Computed values

* m-hafnium(IV) oxide, Si-Ca pair (SiHf–CaHf), charge -1, spin 1/2, about C1 symmetry, nucleus: O with 1 Si at 1.73 Å, 1 Hf at 2.24 Å and 1 Ca at 2.78 Å, with the most spin: PBEsol on HSE06 geometries (remark: this charge is never the stable one) ¹⁷O isotropic hyperfine coupling constant -47.7 MHz, anisotropic part b of the ¹⁷O hyperfine interaction (A∥ = a_iso + 2b) -71.3 MHz, eQV_zz/h at the ¹⁷O nucleus 7.31 MHz, Voronoi spin population of the atom 0.452 electrons